## free-standing HfO2 slab (parent phase: antipolar orthorhombic Pbca, orientation: (100), cation layers: 8), orientation given in the axes of a 10.0 × 5.2 × 5.0 Å cell, both faces clean
PBEsol on r²SCAN+rVV10 geometries results
remark: not checked against measurements
surface energy (mean of both faces): 1.9 J/m²
energy relative to the bulk monoclinic (P21/c) phase: 441.9 meV per cation
energy of the crystal that it was cut from relative to the bulk monoclinic (P21/c) phase: 42.3 meV per cation
magnitude of the difference between its faces' vacuum levels: 0.00 eV

## monoclinic Ga2O3, Ga-site Ir (IrGa), Wyckoff position 4i, 6-fold coordinated by O at 2.00 Å on average, Δμ_i = 0 for all elements (elemental references)
r²SCAN with HSE06 band edges results
remark: not checked against measurements
formation energy with Fermi level in mid gap: 3.52 eV
most stable charge with Fermi level in mid gap: 1 e

## sapphire (Al2O3), diffusion of the Ge_Al-v_Al complex, path: the lowest for long-range travel within one plane, charge -2
r²SCAN results
remark: not checked against measurements
migration barrier: 2.27 eV

## Cl_O in amorphous Ga-Zn oxide (Ga:Zn = 1:2), O site originally coordinated by Ga (1.89 Å) and three Zn (1.96, 2.01, 2.02 Å), E_F at the CBM, referenced to ½Cl2 and ½O2
HSE results
remark: a learned potential made the glass; not checked against measurements; one site in one model
formation energy (charge +1): 1.74 eV